First-principles data

hydroxylated monoclinic HfO2(-111), with 2.3 terminal OH and 2.3 bridging OH per nm², Cl atom (bonded to Nb, and to Hf of the surface; Cl-Nb 2.51 Å, Cl-surface Hf 2.61 Å) of intact adsorbed NbCl5, coverage 0.76 per nm² by HSE06 ΔSCF on r2SCAN+rVV10 geometries (remark: its lab check passed, but had no case like this; a bond of the surface opens) -> Cl 2p3/2 binding energy (referenced to the vacuum level of the adsorbate-free surface, calibrated to one measured line) 204.13 eV
bare (010) surface of NiSi (space group Pnma, b < a and b < c), Cl atom (in Cl4W; bonded to W) of reacted WCl5 (split into Cl4W (on Ni and Si) and Cl (on Si)), adsorbed at a surface density of 0.89 × 10¹⁴ per cm² by PBEsol ΔSCF on r2SCAN+rVV10 geometries (remark: its lab check passed, but had no case like this; the thin slab distorts; the surface is metastable, as it has a lower form; other products may be lower; a charge-transfer final state, so the main line may lie higher) -> binding energy of the Cl 2p3/2 photoemission line (zero at the Fermi level, calibrated using one measured line) 198.47 eV
bare monoclinic-phase ZrO₂ (1̄11) substrate, Cl atom (bonded to Si, and to Zr of the surface; one of 3 alike) of intact adsorbed Si2Cl6, adsorbed at a surface density of 0.75 × 10¹⁴ per cm² by PBEsol ΔSCF on r2SCAN+rVV10 geometries (remark: its lab check passed, but had no case like this; at best metastable, as a reacted form is lower) -> Cl 2p3/2 binding energy (referenced to the vacuum level of the adsorbate-free surface, calibrated to one measured line) 204.62 eV
(2×2)-O_hcp/Ru(0001) at θ_O = 0.25, Cl atom (bonded to Si, and to Ru of the surface) of intact adsorbed SiMeCl3, adsorbed at a surface density of 0.99 × 10¹⁴ per cm² by RPBE ΔSCF on r2SCAN+rVV10 geometries (remark: its lab check passed, but had no case like this; at best metastable, as a reacted form is lower) -> binding energy of the Cl 2p3/2 photoemission line (zero at the Fermi level, calibrated using one measured line) 199.99 eV
Cl-terminated Si(100)-(2×1) (one Cl per dimer atom), surface Cl atom (bonded to Ti of the adsorbate; 2.8 Å above the adsorbate-free surface's top heavy atom) beside reacted TiI4 (split into ClI3Ti (with Cl from the slab, with no bond to the surface) and I (on Si)), adsorbed at a surface density of 0.85 × 10¹⁴ per cm² by r2SCAN ΔSCF on r2SCAN+rVV10 geometries (remark: its lab check passed, but had no case like this; other products may be lower) -> Cl 2p3/2 binding energy (referenced to the vacuum level of the adsorbate-free surface, calibrated to one measured line) 204.55 eV
clean Ge(100)-p(2×2) with buckled dimers, Cl atom (bonded to Ge of the surface) of the adsorbed product of the step SiCl3* → SiCl2* + Cl* (earlier: Si2Cl6 dissociates at its bond to SiCl3; SiCl3 = trichlorosilyl), adsorbed at a surface density of 0.78 × 10¹⁴ per cm² by r2SCAN ΔSCF on r2SCAN+rVV10 geometries (remark: its lab check passed, but had no case like this; the product may have lower forms) -> Cl 2p3/2 binding energy (referenced to the vacuum level of the adsorbate-free surface, calibrated to one measured line) 203.08 eV
HfO₂/SiO₂ bilayer on (001)-oriented Si₀.₇₅Ge₀.₂₅ epitaxially strained to the Si lattice, added Cl atom (bonded to 1 Si at 2.07 Å; 1.5 Å into the amorphous SiO2 from the Si0.75Ge0.25/SiO2 interface at the channel's upper face) at a Si dangling bond (backed by two Si and one Ge) with added Cl (charge 0; 0.5 Å into the amorphous SiO2 from the Si0.75Ge0.25/SiO2 interface at the channel's upper face) in a stack by HSE06 ΔSCF (remark: atoms' shifts narrowly missed their lab check; one small model of the interface; the alloy is an ordered stand-in) -> Cl 2p3/2 core-level energy below the Si₀.₇₅Ge₀.₂₅ valence band maximum, with one-point calibration to experiment 198.67 eV
TiN(111) slab capped by a complete layer of NH in place of the next N plane, Cl atom (in Cl2Ti; bonded to Ti; accepting an H bond from N; one of 2 alike) of the adsorbed product of the step N-TiCl3* + H → N-TiCl2* + HCl (earlier: TiCl4 binds at N-H and loses Cl as HCl), adsorbed at a surface density of 1.08 × 10¹⁴ per cm² by r2SCAN ΔSCF on r2SCAN+rVV10 geometries (remark: its lab check passed, but had no case like this; an idealized termination; the product may have lower forms) -> binding energy of the Cl 2p3/2 photoemission line (zero at the Fermi level, calibrated using one measured line) 198.38 eV
bare Pt(111) surface, Cl atom (bonded to 3 Pt of the surface) of the adsorbed product of the step MoOCl4 → MoOCl3* + Cl*, adsorbed at a surface density of 0.94 × 10¹⁴ per cm² by RPBE ΔSCF on r2SCAN+rVV10 geometries (remark: its lab check passed, but had no case like this; the program warned about the relaxation's electronic state; the product may have lower forms) -> binding energy of the Cl 2p3/2 photoemission line (zero at the Fermi level, calibrated using one measured line) 198.49 eV
distorted form of the adsorbate-free c-TaN(100) surface, Cl atom (bonded to Ta of the surface) of reacted GaCl3 (split into Cl2Ga (on Ta) and Cl (on Ta)), adsorbed at a surface density of 0.65 × 10¹⁴ per cm² by RPBE ΔSCF on r2SCAN+rVV10 geometries (remark: its lab check passed, but had no case like this; the thin slab distorts; the surface is metastable, as it has a lower form; the slab is probably too thin, so it may be 0.4 eV off; other products may be lower) -> binding energy of the Cl 2p3/2 photoemission line (zero at the Fermi level, calibrated using one measured line) 198.42 eV
α-cristobalite SiO2(101) with 4.9 single silanols per nm², Cl atom (bonded to Al; accepting 2 H bonds from O) of intact adsorbed AlEt2Cl, coverage 0.61 per nm² by r2SCAN ΔSCF on r2SCAN+rVV10 geometries (remark: its lab check passed, but had no case like this) -> Cl 2p3/2 binding energy (referenced to the vacuum level of the adsorbate-free surface, calibrated to one measured line) 204.60 eV
bare α-Al2O3(0001), Cl atom (in Cl5W; bonded to W, and to Al of the surface; Cl-W 2.53 Å, Cl-surface Al 2.29 Å) of reacted WCl6 (split into Cl5OW (with O from the slab, on Al) and Cl (on Al)), coverage 0.73 per nm² by r2SCAN ΔSCF on r2SCAN+rVV10 geometries (remark: its lab check passed, but had no case like this; other products may be lower) -> Cl 2p3/2 binding energy (referenced to the vacuum level of the adsorbate-free surface, calibrated to one measured line) 204.81 eV